Simulation summary

r2SCAN, averaged at 300 K predicts that ordered BSe0.5S0.5 (R-3m, no. 166) has an average hole effective mass of 0.71 m₀.

a calculation of effective masses (r2SCAN on HSE06's structure, without spin-orbit coupling) predicts that Mg3Al2O6 (C2/m, no. 12) has an average hole effective mass of 1.77 m₀, a conduction-band density of states effective mass of 0.39 m₀, a m*e along the lightest axis of 0.38 m₀, a largest principal value of the conduction-band effective mass tensor of 0.40 m₀, a splitting between the lowest and next conduction bands at the conduction band minimum of 3.30 eV and a density of states effective mass of holes mdh of 2.96 m₀.

r2SCAN+rVV10, averaged at 300 K predicts that In2SCl3 (R-3m, no. 166) has an average hole effective mass of 2.03 m₀.

r2SCAN+rVV10, averaged at 300 K predicts that Cd3Te2I2 (P-4m2, no. 115) has an average hole effective mass of 0.80 m₀.

r2SCAN, averaged at 300 K predicts that Li3MgZn2Sb3 (Imm2, no. 44) has an average hole effective mass of 0.33 m₀.

r2SCAN, averaged at 300 K predicts that Rb2Pb4O7 (P-1, no. 2) has an average hole effective mass of 1.85 m₀.

r2SCAN, averaged at 300 K gives CaSc2O4 (Pnma) an average hole effective mass of 2.23 m₀.

r2SCAN, averaged at 300 K predicts that Li2Zn2SiTe5 (C2) has an average hole effective mass of 0.61 m₀.